Calculated properties

crystal	space group	system	functional	remark	result
Hg2Sn4S3Te3	Pm, #6	-	SCAN+rVV10	doubtful: it includes the strain energy of another functional's geometry	formation enthalpy -0.25 eV atom⁻¹
W2Mo3S9Se	-	neutral S vacancy (site 6 of 9) in a sheet, 30-atom cell	HISS	doubtful	ionization energy 6.21 eV
ordered Ba0.5Sr0.25Ca0.25	Cm, #8	-	r2SCAN	-	density of states N(E) averaged over approximately EF ± 0.4 eV 1.379 states/eV per atom
Sn4IrRuCa2	Amm2, #38	Sr substitutional on Ca (next to 3 Ir and 10 Sn), site fraction 1/8	r2SCAN+SOC	-	density of states N(E) averaged over approximately EF ± 0.4 eV 0.437 states/eV per atom
CsPo	P6_3/mmc, #194	-	PBEsol+D3	-	C44 5.52 GPa; isotropic Poisson ratio (VRH) 0.299; polycrystalline longitudinal sound velocity 2.128 km/s; transverse wave speed cT in a polycrystalline solid 1.138 km/s; Debye temperature (elastic) 101.1 K
Al4La3Ge2	C2/m, #12	Bi substitutional on Ge, site fraction 1/6	r2SCAN+SOC	-	density of states N(E) averaged over approximately EF ± 0.4 eV 0.337 states/eV per atom
Pt2RhY	P4/mmm, #123	neutral Pt-site vacancy, 32 atoms per supercell, pure elements as reference	PBEsol	-	formation enthalpy 2.15 eV
Mn2MgO8	P-3m1, #164	-	HSEsol	-	calculated electronic band gap 2.80 eV
PtRhYSi2	I-4m2, #119	-	r2SCAN	-	a 4.041 Å; c-axis length 10.09 Å
Sc5Ga3	C2/m	Hf substituting for Sc (site 3 of 4), 1 in 20	r2SCAN+SOC	-	density of states N(E) averaged over approximately EF ± 0.4 eV 0.794 states/eV per atom
FrRbCu2Te2	Cm	-	DD-r2SCANH	-	calculated max. energy gap near EF 1.780 eV; calculated energy gap between occupied and unoccupied states 1.780 eV
V2In2O7	C2/m, #12	-	r2SCAN	-	magnetic moment per atom 0.18 Bohr magnetons per atom
lanthanum oxide	C2/m, #12	F substitutional on O (6-fold site), -1% (11-20) epitaxial strain, dopant fraction 1/18	rSCAN	doubtful: it includes the strain energy of another functional's geometry	substitutional energy 0.69 eV
PbPd2Sc	Fm-3m, #225	Bi substitutional on Pb, 25% Bi doping	r2SCAN	-	a 6.663 Å; average distance from the impurity site to the 8 nearest atoms 2.927 Å; ΔV/V (per-atom volumes) 0.716 %
wurtzite-stannite MnCu2GeSe4	-	-	PBEsol+DMFT	-	maximum long-time d-shell magnetic moment in the paramagnetic phase 4.793 Bohr magnetons; max. d-shell μ_inst 4.816 Bohr magnetons
AlTiLa3S7	P6_3, #173	Cl substitutional on S (site 3 of 3), site fraction 1/14	HSE06	doubtful: the cells may be in different spin or electronic states, so their differences needn't come from the stated change	substitutional energy 0.17 eV